Computed values

We ran r2SCAN on Sn5Ge10C in P3m1 and found that its density is 5.491 g/cm³, its mean distance to the nearest neighbour is 2.467 Å, its lattice constant a is 4.122 Å, its lattice constant c is 27.37 Å and its mean distance from the C site to its 4 nearest neighbours is 2.333 Å. We ran PBEsol on V9Cr4 in R-3m and found that its density is 6.686 g/cm³, its mean distance to the nearest neighbour is 2.399 Å, its lattice constant a is 4.773 Å, its lattice constant c is 25.16 Å and its mean distance from the Cr site to its first shell of neighbours is 2.798 Å. When Co1 Mg1 Rh1 Zr1 in P4̄2m is calculated with r2SCAN, the density is 7.477 g/cm³, the mean distance to the nearest neighbour is 2.699 Å, the lattice constant a is 6.318 Å, the lattice constant c is 6.173 Å and the mean distance from the Co site to its 8 nearest neighbours is 2.715 Å. When Al8 Ni1 Ta2 Ti1 in Fmmm (Fmmm configuration, 100% heteroatomic pairs) is calculated with r2SCAN, the density is 6.213 g/cm³, the mean distance to the nearest neighbour is 2.694 Å, the lattice constant a is 7.839 Å, the lattice constant b is 7.849 Å and the lattice constant c is 23.78 Å. When CrCu2 in I4/mmm is calculated with r2SCAN (remark: not the ground state; doubtful), the density is 8.713 g/cm³, the mean distance to the nearest neighbour is 2.406 Å, the lattice constant a is 2.406 Å, the lattice constant c is 11.80 Å and the mean distance from the Cr site to its 12 nearest neighbours is 2.541 Å. We ran r2SCAN on Ga1 Mg1 N3 Si1 in Cc and found that its density is 4.182 g/cm³, its mean distance to the nearest neighbour is 1.821 Å, its lattice constant a is 9.506 Å, its lattice constant b is 5.498 Å, its lattice constant c is 4.988 Å and its β of the conventional cell is 90.06 °. We ran HSE06 on ScB3N4 in Amm2 (Ima2 order) and found that its density is 3.423 g/cm³, its mean distance to the nearest neighbour is 1.582 Å, its lattice constant a is 2.640 Å, its lattice constant b is 7.068 Å and its lattice constant c is 6.936 Å. When Be1 Pb3 S4 in I4̄2m is calculated with r2SCAN, the density is 5.472 g/cm³, the mean distance to the nearest neighbour is 2.418 Å, the lattice constant a is 6.204 Å, the lattice constant c is 11.97 Å and the mean distance from the Pb site to its 4 nearest neighbours is 2.863 Å.